Computed values

Compound; Symmetry; Case; Functional; Remark; Result
LaCu2Sb2; Cmme; P substituting for Sb (5-fold site), 1 in 12; PBEsol; -; "lattice parameter along the a axis 6.429 Å; b-axis lattice constant 6.487 Å; c-axis lattice parameter 9.968 Å; average distance from the dopant site to its 5 nearest neighbors 2.303 Å; per-atom volume change ΔV/V0 -2.059 %"
CaMnF6; C2/m; (100) surface, 11.7 Å film; HSE06; -; surface energy γ 0.3 J/m2
BaAg5Zn2; Immm; -; PBEsol; -; atomic volume 20 Å³ per atom
In3Ga2PSb4; R3m; Bi substituting for Sb (site 2 of 4), 1 in 16; r2SCAN; -; "lattice parameter along the a axis 4.440 Å; c-axis lattice parameter 54.59 Å; average distance from the dopant site to its 4 nearest neighbors 2.787 Å; per-atom volume change ΔV/V0 0.514 %"
tetragonal MgVPd14; P4/mmm, #123; point defect Ag_Pd (site 1 of 5), 1 of 28 replaced; MS0; doubtful; cell spin magnetic moment 0.190 μB
tetragonal La2Bi2O4I3Br; I4mm, #107; -; GW (G₀W₀@r²SCAN); -; "strong optical absorption onset E_onset at 10 μm⁻¹ 4.463 eV; reflectance (589 nm) 15.96 %; n(589 nm) 2.330; k at 589 nm 0.000; n(193 nm) 2.852; k at 193 nm 1.711"
ZrSnS2Te2; Pm; -; r²SCAN+D3(BJ); -; formation energy per atom -0.9 eV per atom
tetragonal Mg3Ir2Ag; P4/mmm, #123; -; r2SCAN; -; theoretical Eg 0.0 eV
NiAl5; P-3m1; (10-10) surface, 4.9 Å film; r2SCAN; -; theoretical Eg 0.0 eV
monoclinic BaPdIn; C2/m, #12; -; PET-OMat-S (machine-learned potential); -; atomic volume 31 Å³ per atom
orthorhombic Y2AuIn8; Cmmm, #65; point defect Au_Y^0, 33-atom host supercell; PBEsol; -; "mean outward relaxation of the nearest neighbours around the defect -0.050 Å; maximum host-atom displacement 0.150 Å"
tetragonal VZn2Ga; P4/mmm, #123; point defect v_Ga^0, 32-atom host supercell; r²SCAN+SOC; -; electronic DOS in a window of about ±0.4 eV centered on the Fermi energy 0.406 states/eV per atom